DFT results

crystal	case	method	remark	vibrational frequency in the harmonic approximation [1/cm]	harmonic vibrational frequency upon H-to-D isotopic substitution [1/cm]
low-cristobalite SiO$_{2}$(101) (single-silanol coverage: 4.9 nm⁻²)	band of the O-H stretch of hydrogen-bonded OH bonded to Si (one mode per cell) at the reacting site before the step Hf-O-H* + Hf(NMe2)4 → Hf-O-Hf(NMe2)3* + HNMe2 (earlier: HfCl4 binds at O-H and loses Cl as HCl, then H2O replaces the grafted group's Cl with OH, releasing HCl (three times)), slab model with a cell area of 1.6 nm²	r²SCAN+rVV10	such values missed their lab check in r2SCAN+rVV10	3357	2453